Computed values

compound & case & functional & remark & O 1s XPS binding energy shift (initial-state approximation) referenced to the mean of all O sites in the defect-free film [eV] & initial-state ΔBE(O 1s) vs. the same atom without the defect [eV] \\
\hline
low-density non-crystalline InGaZnO$_{4}$ (mass density 4.75 g/cm³) & O atom (bonded to 3 In; to 3 In and 1 Zn without the defect; 2.72 Å from the defect) at an O vacancy holding one H (charge -1; as H on metal; the missing O was bonded to 1 In, 2 Ga and 1 Zn; nearest metals Ga at 1.9 Å, Ga at 2.2 Å, In at 2.3 Å, Ga at 2.9 Å and Zn at 3.0 Å) & DFT-r2SCAN & not checked against measurements; a learned potential made the glass; metals trap two of the electrons, and in HSE06 such forms are almost never as stable as charge +1; without the cell's charged background, about 0.2 eV higher per unit of positive charge; with the core hole its sign may differ & -0.45 & -0.55 \\